Simulation summary

NbTiHfN₃ (P3m1, trigonal), -2.4% biaxial strain in the (0001) plane
functional: DFT-PBE
lattice constant a: 3.049 Å
lattice constant c: 7.791 Å
density: 9.562 g/cm³
mean distance to the nearest neighbour: 2.168 Å
shortest distance from N to its first shell of neighbours: 2.114 Å
longest distance from N to its first shell of neighbours: 2.225 Å

GeHf2N4 (Pm)
functional: PET-OMat-S+D3(BJ) (machine-learned potential)
lowest optical phonon at the zone centre (negative if imaginary): -147.4 cm⁻¹

SnNiCuAg (Pmm2, orthorhombic)
functional: vdW-DF-C09
remark: doubtful: it includes the strain energy of another functional's geometry
formation energy: 0.07 eV/atom

GdCe₂O₃ (P-3m1, trigonal)
functional: DFT-PBEsol
elastic constant C44: 121.4 GPa
largest spin moment on one atom: 6.718 μB
Poisson's ratio (Hill average): 0.262
longitudinal speed of sound in a polycrystal: 5.535 km/s
transverse speed of sound in a polycrystal: 3.142 km/s
elastic Debye temperature: 425.5 K

Mo₂Nb₂S₅Se₃, 2D sheet
functional: DFT-PBE
density of states within about 0.2 eV of the Fermi level: 0.568 states/eV per atom

TiZrS₂Se₂ (P-3m1, trigonal)
functional: PBE+D3(BJ)
remark: doubtful
density of states within about 0.2 eV of the Fermi level: 0.236 states/eV per atom

B20 CoGe (P2₁3, cubic), at 4 GPa
functional: DFT-PBEsol
lowest optical phonon at the zone centre (negative if imaginary): 148.0 cm⁻¹

Ta2N2PF (Pc)
functional: SevenNet-0 (machine-learned potential)
remark: doubtful: it includes the strain energy of another functional's geometry
formation energy: -1.22 eV/atom

AlLaO₃ (P3m1, trigonal)
functional: DFT-HSE06
computed band gap: 3.41 eV
experiment: AlLaO3 (perovskite, R-3c): band gap 5.6 eV

2H-WSe2 (P63/mmc), -3% biaxial strain in the (0001) plane, other dimensions held
functional: PET-OMAD-S+D3(BJ) (machine-learned potential)
energy relative to the unstrained cell: 29.92 meV/atom
mean in-plane stress, positive in tension: -9.038 GPa

karelianite (V₂O₃), +1.5% biaxial strain in the (0001) plane
functional: SevenNet-0 (machine-learned potential)
remark: doubtful: it relaxed to a cell whose proportions differ from the given one's by over 8%
energy relative to the unstrained cell: 3.221 meV/atom
mean in-plane stress, positive in tension: 3.230 GPa

SnNbS₄, 2D sheet, +0.75% uniaxial strain in its plane, at right angles to a shortest lattice vector
functional: DFT-PBEsol
transverse strain in the plane: -0.164 %